Simulation summary

Crystal; System; Theory; Remark; Result
In-Zn-O in the amorphous phase (In:Zn at. ratio 1:3); O atom (neighbours Zn at 1.96 Å (which has 4 O), Zn at 2.01 Å (4 O), Zn at 2.12 Å (5 O), In at 2.13 Å (5 O)), defect-free, quenched sample 7; LAK ΔSCF on r2SCAN geometries; "not checked against measurements; a learned potential made the glass"; O 1s XPS binding energy shift vs. the mean over O atoms in the defect-free film 0.48 eV
Si(001)/SiO2/HfO2 stack; "O atom (bonded to 2 Hf at 1.95 to 2.06 Å with an angle of 107°; 2.0 Å from the defect's centre; 3.1 Å into the amorphous HfO2 from the SiO2/HfO2 interface nearest the channel's upper face) at an O vacancy (charge +2; 4.5 Å into the amorphous HfO2 from the SiO2/HfO2 interface nearest the channel's upper face) in a stack"; r2SCAN ΔSCF on HSE06 geometries; "atoms' shifts narrowly missed their lab check; one small model of the interface; includes a wider rearrangement of the stack; a final state kept from drawing electrons into an empty level; includes this model's interface dipole"; ΔE_B(O 1s) relative to the average inside the defect-free amorphous SiO2 on the upper channel surface -2.16 eV
In-Zn-O in the amorphous phase (In:Zn at. ratio 1:1); "O atom (neighbours In at 2.03 Å (which has 5 O), In at 2.07 Å (6 O), In at 2.14 Å (6 O); 3.11 Å from the defect) at an O vacancy with one H 4.2 Å away (charge +1; as H on metal; the missing O was bonded to 3 In and 1 Zn; the metals nearest to the vacant site are In at 2.0 Å, In at 2.3 Å, In at 2.5 Å, Zn at 2.6 Å and Zn at 2.6 Å)"; HSE06 ΔSCF on r2SCAN geometries; "not checked against measurements; a learned potential made the glass; without the cell's charged background, about 0.2 eV higher per unit of positive charge"; O 1s XPS binding energy shift vs. the mean over O atoms in the defect-free film -0.28 eV
SiO2 on Si0.75Ge0.25(001) strained to Si; "O atom (bonded to 2 Si at 1.63 to 1.66 Å with an angle of 130°; 3.4 Å from the defect's centre; 0.8 Å into the amorphous SiO2 from the interface) at a Si dangling bond (backed by three Si) (charge 0; spin moment 1 μB; 0.8 Å into the Si0.75Ge0.25 from the interface) in a stack"; r2SCAN ΔSCF on HSE06 geometries; "atoms' shifts narrowly missed their lab check; one small model of the interface; the alloy is an ordered stand-in; the mean of any spin-split line"; defect-induced shift in the O 1s binding energy of the same atom -0.01 eV